Calculated properties

1. hexagonal tantalum nitride in P-6m2, #187, brittle cleavage along a (10-10) sheet of C solutes occupying N lattice sites, WC-type lattice, C density 2.95 nm⁻² or 1 in 4 primitive plane cells, charge-neutral cell, cut between atomic layers 1.70 Å apart, exposing N on one side and Ta on the other: r2SCAN+rVV10 on r2SCAN geometries (remark: not checked against measurements; r2SCAN probably overstates the clean faces' magnetism; the guest affects this cut only indirectly) change in the rigid work of separation per C atom (from the pure crystal's) -0.69 eV, peak traction (in rigid separation, estimated at r2SCAN's peak opening) 58.9 GPa, relative change in the peak traction (from the pure crystal's, estimated at r2SCAN's peak opening) -9.4 %
2. cubic rhodium in Fm-3m, #225, (111) cleavage through a layer of interstitial C, 4.0 C atoms/nm² (1 per 4 primitive surface cells), charge-neutral supercell, cleaved between atomic layers 2.19 Å apart: PBEsol on rescaled r2SCAN geometries (remark: not checked against measurements; may be of another magnetic state) change in the rigid work of separation per C atom (from the pure crystal's) -0.30 eV, peak traction (in rigid separation, estimated at r2SCAN's peak opening) 38.6 GPa, relative change in the peak traction (from the pure crystal's, estimated at r2SCAN's peak opening) 2.1 %